DFT results

(V_O + N) near the interface of GaN(1-100) with overlying SiO<sub>2</sub>, in the amorphous SiO<sub>2</sub>, 0.7 Å away from interface 1; TASK (remark: one site in one model; includes a wider rearrangement of the stack; the same calculation in HSE06 missed its lab check); thermodynamic charge transition level ε(0/-1) referenced to the GaN valence band maximum: 1.11 eV